{"compound": "the reaction cyclo[CH(O)CHCH2CHCHCH]* + O* → cyclo[CH(O)CHCHCHCHCH]* + OH* on Ir(111)", "method": "RPBE//rev-vdW-DF2", "remark": "not checked against measurements", "reaction energy with each species adsorbed separately [eV]": -0.01}
{"compound": "*CH3C(CH2)CHC(CH2)CH2 + *O → *CH3C(CH)CHC(CH2)CH2 + *OH on Ru(10-15)", "method": "RPBE//rev-vdW-DF2", "remark": "not checked against measurements", "reaction energy with each species adsorbed separately [eV]": 0.53}